First-principles data

Within WC, a hafnium-for-rhodium substitution in CsCl-type RhIn (1 in 16) (remark: doubtful: it includes the strain energy of another functional's geometry) is found to have a substitution energy of 1.27 eV.

Within PET-OMat-S (machine-learned potential), Co substituting for Rh in NaRhSe2 (space group R-3m) (1 in 7) is found to have a substitution energy of 0.47 eV.

A tungsten-for-niobium substitution in VTa2NbC4 (space group R-3m, no. 166) (1 in 4) was studied in PET-OMat-S (machine-learned potential), where its substitution energy equals 1.51 eV.

Within DFT-PBEsol, an antimony-for-tin substitution in Mg4HfSnO8 (space group F-43m, no. 216) (1 in 4) is found to have a substitution energy of 1.56 eV.

Cd substituting for Al (site 2 of 2) in Al2B4N5As (space group R3) (1 in 8) was studied in SevenNet-l3i5 (machine-learned potential), where its substitution energy equals 4.05 eV.

Ca substituting for Nb in Nb2AlC MAX phase (space group P63/mmc) (1 in 16) was studied in DFT-PBEsol, where its substitution energy equals 2.21 eV.

Within SG4, a gold-for-germanium substitution in Sr2GeAsSb (space group P-1, no. 2) (1 in 6) (remark: doubtful: it includes the strain energy of another functional's geometry) is found to have a substitution energy of -0.54 eV.

Within r2SCAN+D3(BJ)-ATM, Hg substituting for Cd (site 4 of 4) in Cd4ZnS4Se (space group Imm2) (1 in 12) is found to have a substitution energy of 1.19 eV.